DFT results

Sc₂GaAlN₄ (P2/m, no. 10), uniaxial [100] strain of +2% / B3PW91 (remark: doubtful: the step to a band edge, which was taken from another method's bands, may not hold here) / calculated band gap: 2.7 eV
Nb₄Rh₄SbAs₃ (P4̄3m, no. 215) / HSE / electronic density of states near the Fermi level (within about 0.4 eV): 0.735 states/eV per atom
CaZnMo₂O₈ (I4̄, no. 82) / r²SCAN / average volume per atom: 12 Å³/atom
CaRu₂O₆ (P3̄1m, no. 162) / GGA-PBEsol / calculated band gap: 0.0 eV
ZrTiSe₂Te₂ (P3m1, no. 156), uniaxial [112̄0] strain of +1% / HSE06+D3(BJ) / electronic density of states near the Fermi level (within about 0.2 eV): 0.195 states/eV per atom / strain energy: 0.778 meV atom⁻¹ / applied uniaxial stress (σ > 0 for tension): 0.930 GPa
SrTaNO₂ (Ima2, no. 46) / sX-LDA / calculated lowest direct bandgap: 1.369 eV; vs observed: SrTaNO2 (perovskite, I4/mcm): band gap 2.2 eV
TiAu₂ (I4/mmm, no. 139), (100) plane strained biaxially by +2.4% / DFT-LDA / calculated band gap: 0.0 eV
gallium(III) chloride (P1̄, no. 2), at a pressure of 3 GPa / r2SCAN+D3(BJ) (remark: doubtful; without LO-TO splitting) / highest phonon wavenumber at q = 0 (without LO–TO splitting): 455 cm⁻¹
CaCuP (P63/mmc) / DFT-LDA / formation enthalpy: -0.9 eV atom⁻¹
Fe6SnSi (P4/mmm) / HISS / maximum spin magnetic moment on a single atom: 3.153 μB
Pb₆Se₃TeS₂ (C2/m, no. 12) / GGA-PBEsol (remark: doubtful: the gap is so narrow that the bands may be crossed or inverted) / calculated band gap: 0.0 eV
ZrTi₂Ru (P4mm, no. 99) / r²SCAN / mass per unit volume: 6.927 g cm⁻³ / mean nearest-neighbour (NN) spacing: 2.746 Å / lattice parameter a: 3.148 Å / cell length c: 6.968 Å / mean Ti-site bond distance (CN = 14): 3.022 Å
Ca2Cu3Si (R-3m), on the lattice of Ca2Ir3Si / MS2 / electronic density of states near the Fermi level (within about 0.2 eV): 0.387 states/eV per atom
KZnSH (R-3m) / optB88-vdW / m_h* (harmonic average over directions): 0.726 m_0
La2Mn2O3S2 (I4/mmm) / GGA-PBEsol (remark: without LO-TO splitting) / highest phonon wavenumber at q = 0 (without LO–TO splitting): 467 cm⁻¹
ScNi₄Au (F4̄3m, no. 216), uniaxial [111] strain of +3.6% / SOGGA / average volume per atom: 13 Å³/atom
CuBiTiS₄ (Imma, no. 74) / PBEsol+DMFT / largest lasting magnetic moment of any d shell in the paramagnetic regime: 0.045 μB / max. instantaneous d moment: 1.478 μB / ratio of the quasiparticle effective mass to the band mass: 1.084
LuScTe₂BrCl (Pmm2, no. 25), (001) plane strained biaxially by +3% / PET-OMAD-S+D3(BJ) (machine-learned potential) / average volume per atom: 30 Å³/atom
Sr2Ca2Cd2P2BiSb (Cm), on the lattice of Sr2Ca2Mg2P2BiSb / r²SCAN / lowest zone-center optical phonon frequency (negative if imaginary): 42.43 cm⁻¹
wurtzite-derived Mg2SbN3 (Cmc21) / r²SCAN (remark: doubtful: two programs disagree under PBEsol) / formation enthalpy: -0.5 eV atom⁻¹
Ca₂HfOS₃ (Immm, no. 71) / AM05 / average volume per atom: 21 Å³/atom
BaLaTe₂ (R3̄m, no. 166) / HSEsol+SOC / electronic density of states near the Fermi level (within about 0.2 eV): 0.404 states/eV per atom / Fermi velocity averaged over the Fermi surface: 6.329 10⁵ m/s
BaNiS₃ (P6₃/mmc, no. 194) / GGA-PBEsol / lowest zone-center optical phonon frequency (negative if imaginary): 30.49 cm⁻¹
CaCdBi2S4Br2 (C2/m) / DSH / calculated band gap: 3.0 eV
Si₇Ge₅P₁₆ (P1, no. 1) / GGA-PBEsol / average volume per atom: 21 Å³/atom
InGaAl₂N₄ (I4̄2m, no. 121), (001) plane strained biaxially by -1.2% / PBEsol+D3(BJ) / calculated band gap: 1.9 eV
NiSe₆I₂ (P1̄, no. 2) / MS1 (remark: doubtful) / m_h* (harmonic average over directions): 1.326 m_0
Sc2ZnGeO6 (R-3) / DFT-LDA / formation enthalpy: -2.9 eV atom⁻¹
ilmenite-type MnNiO₃, (0001) plane strained biaxially by -1% / GGA-PBEsol / total magnetic moment per atom: 0.2 μB/atom; vs observed: unstrained MnNiO3 (R-3): saturation moment per atom 0.088 μB (298 K, room temperature, not ground state)
Fr₂CuAgTiTe₄ (C222, no. 21) / PET-MAD-S 1.6+D3(BJ) (machine-learned potential) / lowest zone-center optical phonon frequency (negative if imaginary): 32.89 cm⁻¹
Ge₅Si (P3m1, no. 156) / r2SCAN-L / calculated band gap: 0.5 eV
GaAl₂BN₄ (I4̄2m, no. 121), at a pressure of 3 GPa / GGA-PBEsol / n_avg (long-wavelength limit, mean over directions): 2.278 / linear birefringence (e-ray index minus o-ray index): -0.050